First-principles data

With HSE06 on r2SCAN+rVV10 geometries, we obtain for wurtzite Al0.75Sc0.25N co-doped with Hf on 2.08% of cation sites and C on 2.08% of anion sites (fully relaxed Al35Sc12HfCN47 supercell, one special quasi-random structure) (remark: this method missed its lab check) a calculated band gap (counting any defect levels) of 3.9 eV. Calculations on Mo substituting for Si at the (113) twin boundary in C54 TiSi2 (one solute atom per 0.72 nm², with a the shortest axis and c the longest) with DFT-PBEsol (remark: not checked against measurements) yield a ΔE_seg for the lowest-energy segregation site, bulk TiSi2 substitutional reference (negative = attractive) of -1.86 eV. With RPBE//rev-vdW-DF2, we obtain for Ni(iPr-amd)2* → Ni(CH3CH(CH3)NC(CH3)NC(CH3)CH3)(iPr-amd)* + H* on Al/Ni-terminated NiAl(110) precovered with 4.9 C2H5 per nm² (1.64 nm² cell, iPr-amd: N,N'-diisopropylacetamidinate) (remark: the barrier may be too high, as the path starts above the reactants' lowest state) a transition-state energy referenced to the vapour-phase reactant of 3.22 eV. With DFT-PBEsol, we obtain for Mg+Ge co-substituted rocksalt AlN (cation-site fractions: 4.17% Mg, 4.17% Ge) (fully relaxed Al44Mg2Ge2N48 supercell, one special quasi-random structure) (remark: the same calculation in r2SCAN+rVV10 missed its lab check) an energy above the wurtzite phase of 232.1 meV per formula unit. With DFT-r2SCAN, we obtain for an O atom (bonded to 2 Ga and 1 Zn; 3.73 Å from the defect) at interstitial H (charge -1; as a hydroxyl; nearest metals Ga at 2.3 Å, Ga at 2.6 Å, Ga at 2.7 Å, Zn at 3.0 Å and Ga at 3.2 Å) in amorphous GaZnO_x (Ga/Zn = 5/1) (remark: not checked against measurements; a learned potential made the glass; metals trap two of the electrons; includes a lasting rearrangement of the glass; without the cell's charged background, about 0.2 eV higher per unit of positive charge; with the core hole its sign may differ) an initial-state O 1s core-level shift (CLS) from the mean O binding energy in the defect-free film of 0.41 eV and an initial-state O 1s core-level binding energy shift relative to the same atom in the defect-free structure of -0.04 eV. Calculations on subsurface boron occupying an interstitial position in Si-terminated PtSi(011) (a, b, c labelled so that b < a < c, 1.3 B atoms per square nanometre, most stable site no deeper than 2.37 Å) with r2SCAN+rVV10 on rescaled rev-vdW-DF2 geometries (remark: the same calculation in rev-vdW-DF2 missed its lab check on pure metals; a host atom moved far off its site; reference state: metastable, as a structure with a displaced host atom lies lower) yield a relative energy (on-surface boron taken as zero) of 0.73 eV. With DFT-HSE06, we obtain for the N–Li complex (N_O–Li_i) in α-quartz SiO2 (P3221, no. 154) (total magnetization (μB): 1 for q = +1, 0 for q = 0) (remark: such values missed their lab check) a 0 K emission peak width (FWHM) for capture of a CBM electron by the +1 charge state of 0.72 eV and a FWHM at 0 K of the luminescence from hole capture by a centre of charge 0 of 0.69 eV. With r2SCAN + T-matrix and Boltzmann transport, we obtain for interstitial Si in bixbyite In2O3 (Ia-3) (charge +4, no free-carrier scattering) (remark: this method missed its lab check on dopants that give free carriers; the defect's scattering is probably a little low) a κL at 300 K with 1 × 10¹⁷ defects/cm³ of 13.4 W/(m K), a lattice thermal conductivity (LTC) with 1 × 10^18 defects/cm^3 at T = 300 K of 13.3 W/(m K), a phonon contribution to the thermal conductivity at 300 K with 1 × 10¹⁹ defects per cm³ of 12.4 W/(m K) and a lattice thermal conductivity at 300 K for a defect concentration of 1 × 10²⁰ cm⁻³ of 8.52 W/(m K). With B3LYP-D4/C-PCM, we obtain for the TS3 structure on the aqueous-phase pathway for Si–Ge scission of Si(OH)2F-GeH3 (a molecular model of SiGe) by the HF2⁻ anion (3 further explicit waters, etchant at 1 mol/L, associative path; at this point: 3 H transfers) a silicon–germanium separation along the bond to the leaving group of 4.129 Å and a magnitude of the imaginary frequency ν‡ of 1142 cm-1. Calculations on a surface Ir atom (bonded to 9 Ir, and to C of the adsorbate; 0.1 Å above the adsorbate-free surface's top heavy atom; one of 3 alike) beside intact adsorbed Ir(acac)3 on bare Ir(111) surface (coverage = 0.63/nm2) with r2SCAN on r2SCAN+rVV10 geometries yield a ground-state Bader charge of Ir of 0.03 e, a Bader charge on Ir in the core-hole state, including the charge of the hole of -0.13 e and a difference between the highest and lowest initial-state Ir 4f7/2 shifts of like atoms of 0.09 eV. Calculations on a Sb substitutional on Al in CuAu-ordered AlGaAs2 (P-4m2, no. 115) (alloy with ordered site occupancies) with DD-RSH-CAM (remark: a charge may not be stable) yield a charge-state transition level (0/-) under the CBM of 0.01 eV. Calculations on the second intermediate in the aqueous cleavage of the Si-C bond of SiF3-C≡CH (a cluster model of a low-k film, as made or after a plasma) by water (3 further explicit waters, in pure water, associative path; at this point: adduct) with ωB97M-V/SMD//B3LYP-D4 yield a WBI of the Si–C bond to the leaving group of 0.71, an IAO charge on the central Si atom of 1.93 e, an IAO atomic charge on the departing C atom of -0.48 e and a Wiberg bond index of the newly formed Si–O bond of 0.67. With HISS + one-dimensional multiphonon theory with HSE06 coupling, we obtain for Ru on Zn's site in wurtzite ZnO (P63mc) (net spin 4 μB at charge +2 and 5 μB at charge +1, in a metastable form at charge +2) (remark: a lower electronic state was found; one vibration describes it poorly; other routes probably dominate; such values missed their lab check badly, and real capture can be far faster) a σp (direct multiphonon, 300 K, q = +1) of 4.5e-23 cm². With r2SCAN+rVV10, we obtain for W(CO)6/fluorinated rutile-SnO2(110) (F_t 4.7 nm⁻², F_br 4.7 nm⁻²) (molecular adsorption, coverage 0.78 nm⁻²) (remark: the gap nearly closes, so it's sensitive to the cell and method) a deformation energy of the surface of 0.05 eV, an adsorbate preparation energy of 0.02 eV, an adsorbate-slab interaction energy, excluding deformation energies of -0.81 eV and a non-local dispersion part of the adsorption energy of -0.37 eV. Calculations on a Ga atom (bonded to 5 O; to 4 O without the defect; 3.08 Å from the defect) at an O vacancy (charge +2; the missing O was bonded to 2 Ga; nearest metals Ga at 1.9 Å, Ga at 2.7 Å, Ga at 2.8 Å, In at 2.8 Å and Ga at 3.1 Å) in amorphous InGaO_x (In/Ga = 1/2) with HSE06 on r2SCAN geometries (remark: such values missed their lab check; a learned potential made the glass) yield a gallium-71 quadrupolar coupling C_Q of -9.5 MHz. Calculations on one Cl atom on a free-standing graphene sheet with a 21.8° pentagon–heptagon tilt boundary with transition-state theory on HSE06-D3(BJ) on r2SCAN+rVV10 geometries (remark: not checked against measurements; bonds of the sheet break open; a lower site may be missing; the atom probably desorbs more easily than it passes; rough, by a factor of ten or more; no tunnelling) yield a base-10 logarithm of the through-sheet barrier-crossing rate in s⁻¹ (from the landing position, 25 °C) of -135.2 and a base-10 logarithm of the through-sheet barrier-crossing rate in s⁻¹ (from the landing position, 400 °C) of -53.5. Calculations on C at the Si site near the SiO2/polar 4H-SiC interfaces, model no. 3 (0.8 Å into the 4H-SiC from interface 1, the Si face, (0001), of 4H-SiC against SiO2, at a site bonded to 3 C + 1 O, Fermi level at the VBM of 4H-SiC, against graphite and Si) with DFT-r2SCAN (remark: one site in one model; its rebonding leaves an atom further out short of a bond; not checked against measurements) yield a formation energy of the defect with charge q = +2 of 5.99 eV. Calculations on W on In's site in zinc-blende InP (F-43m) (net spin 2 μB at charge +1 and 1 μB at charge 0) with DD-r2SCAN yield a ΔQ in the one-dimensional configuration coordinate diagram (+1/0) of 1.36 amu^½ Å and a largest shift in atomic position between the relaxed +1 and 0 charge states of 0.04 Å. Calculations on an O vacancy near the interface of SiO2 on the polar faces of Al0.25Ga0.75N (1.8 Å into the amorphous SiO2 from interface 2, the N face, (000-1), of Al0.25Ga0.75N against SiO2, at a site bonded to 1 Ga + 1 Si) with DFT-HSE06 (remark: one site in one model; the defect moves or rebonds away from this site; not converged with the cell's size; this method missed its lab check; includes rebonding) yield a ΔQ = (Σ mi ΔR_i²)^½ between charge states +2 and 0 of 18.0 amu^½ Å. With rev-vdW-DF2, we obtain for the band of the O-H stretch of hydrogen-bonded OH bonded to two Al and Ru (the higher in wavenumber of 2 such; one mode per cell) at the reacting site after the step O-H* + Ru(EtCp)2 → O-Ru(EtCp)* + EtCpH on hydroxylated α-Al2O3(0001) slab bearing 15.3 bridging OH per square nanometer of surface (in-plane cell area of 1.4 nm²) (remark: such values missed their lab check in r2SCAN+rVV10; the product may have lower forms) a harmonic wavenumber of 3475 cm-1. With HSE06 on r2SCAN+rVV10 geometries, we obtain for monoclinic (P21/c) Hf0.25Zr0.75O2 with Sr on 6.25% of the cation sites and compensating vacancies on 3.12% of the O sites (stress-free, one quasi-random Zr23Hf7Sr2O62 cell) (remark: not checked against measurements) a calculated band gap (counting any defect levels) of 5.2 eV. Calculations on a C substitutional on Sn in ordered inverse spinel SnZn2O4 (P4122, no. 91) with DFT-r2SCAN (remark: this charge state isn't settled) yield a carbon Bader net charge at a total defect charge of +4 of 2.32 e, a carbon Bader net charge at a total defect charge of +2 of 2.32 e and a carbon Bader net charge at a total defect charge of +1 of 2.32 e. Calculations on a C atom (bonded to 3 H and Al) of intact adsorbed AlMeCl2 on bare (010) surface of NiSi (space group Pnma, b < a and b < c) (coverage = 0.89/nm2) with r2SCAN ΔSCF on r2SCAN+rVV10 geometries (remark: not checked against measurements; the thin slab distorts; the surface is metastable, as it has a lower form; at best metastable, as a reacted form is lower) yield an initial-state part of the C 1s shift (relative to C bonded to 3 H and Al in gaseous AlMeCl2, after adding the adsorbate-free surface's work function) of -0.45 eV. Calculations on the reaction H(g) → H(surface) on H-covered Co(0001) at a coverage of 9.5 H atoms/nm², starting from the clean surface (surface area of 0.63 nm² per cell) with rev-vdW-DF2//r2SCAN+rVV10 (remark: r2SCAN+rVV10 missed its lab check) yield an average reaction energy from zero to this coverage of -2.99 eV. With DFT-r2SCAN, we obtain for the Ta–vacancy complex (Ta_Zr–v_O) in monoclinic ZrO2 (-1 charge state, on the oxygen site with 4 zirconium neighbors between 2.15 and 2.27 Å) (remark: the vacancy's electrons may be shared out unevenly) a net atomic charge from Bader analysis for one O atom 2.0 Å from the center of the defect of -1.29 e, a net atomic charge from Bader analysis for one O atom 2.2 Å from the center of the defect of -1.35 e, a net atomic charge from Bader analysis for one O atom 2.3 Å from the center of the defect of -1.36 e, a net atomic charge from Bader analysis for one Zr atom 2.5 Å from the center of the defect of 2.33 e, a net atomic charge from Bader analysis for one Zr atom 2.6 Å from the center of the defect of 2.37 e and a net atomic charge from Bader analysis for one O atom 2.6 Å from the center of the defect of -1.28 e. Calculations on W on In's site next to a vacancy of In in InGaZnO4 (P2/m) (Ga and Zn ordered in rows, charge -1, spin 1/2, on the In site with 6 O at a mean 2.19 Å and the In site with 6 O at a mean 2.19 Å, about C1 symmetry, nucleus: Ga with 5 O at 1.87 to 2.17 Å, 3.57 Å from the atom with the most spin) with r2SCAN on HSE06 geometries (remark: sensitive to the k-mesh) yield a ⁶⁹Ga quadrupole coupling constant of 14.6 MHz and a site spin magnetisation (Voronoi-cell integration) of 0.006 electrons. With DFT-HSE06, we obtain for the C–S complex (C_B–S_N) in zinc-blende BN (charge +1, spin 1/2, about C3v symmetry, nucleus: B with 4 N at 1.55 to 1.61 Å, 2.6 Å from the atom with the most spin, mean of 6 alike) (remark: in a test radical the isotropic part was over 25% off the all-electron value) an isotropic ¹¹B hyperfine coupling constant of 3.15 MHz and a ¹¹B anisotropic hyperfine constant b (A∥ = a + 2b) of 1.05 MHz. With DFT-PBEsol, we obtain for a single Ni adatom at a close-packed step on the W(110) surface (remark: the same calculation in r2SCAN+rVV10 missed its lab check on barriers) a migration barrier on the upper terrace, by hopping of 0.528 eV, a diffusion barrier for hopping along the lower step edge of 0.541 eV, an energy barrier for an adatom at the upper step edge to hop down to the lower terrace of 0.853 eV and a Schwoebel barrier for hopping over the step edge (descent saddle less terrace saddle) of 0.500 eV. Calculations on the Au–S complex (Au_Si–S_Si) in diamond cubic Si (most favourable atomic arrangement for each defect charge) with DFT-r2SCAN (remark: one charge would lose its carrier to a band) yield a charge-state transition level (0/-) referenced to the VBM of 0.78 eV, a dε(0/-1)/dP, referenced to the VBM of -5 meV/GPa and a pressure coefficient of EC − ε(0/-1) of -13 meV/GPa. With LAK on r2SCAN geometries, we obtain for an O atom (bonded to 1 Ga and 3 Zn; 2.94 Å from the defect) at an O vacancy holding two H (charge +2; as one H on metal and a hydroxyl; the missing O was bonded to 4 Zn; nearest metals Zn at 1.9 Å, Zn at 2.0 Å, Zn at 2.4 Å, Zn at 2.7 Å and Zn at 3.5 Å) in amorphous GaZnO_x (Ga/Zn = 1/5) (remark: such values missed their lab check; a learned potential made the glass) a ¹⁷O QCC (C_Q) of -2.28 MHz. With rev-vdW-DF2, we obtain for an isolated Mn adatom on the bare InAs(110) surface (remark: the same calculation in r2SCAN+rVV10 missed its lab check on barriers; the adatom is metastable, as it's lower once it enters or rearranges the surface; it may sink or react before it hops) an adatom migration barrier for hopping in the most favorable direction of 0.398 eV and an activation energy for surface diffusion by hopping, second-lowest-barrier direction of 1.150 eV. With transition-state theory on r2SCAN+rVV10, we obtain for the reaction Al-N + NH3 → Al-NH2 + H-N of one molecule with one Al-N bond in amorphous Al3O3N (at one 1.91 Å bond picked as typical, with the attacked Al bonded to 1 O and 3 N, and the leaving N to 4 Al at angles of 87°, 113° and 114° to the bond) (remark: not checked against measurements; a learned potential made the glass; other bonds change too; the search is unsure in glasses with a metal; the attacked bond doesn't fully break; no tunnelling or back reaction) a log₁₀ of the pseudo-first-order rate constant per bond in s⁻¹, in equilibrium with gas at 1 bar and 400 °C of -21.0 and a log₁₀ of the pseudo-first-order rate constant per bond in s⁻¹, in equilibrium with gas at 1 bar and 900 °C of -10.1.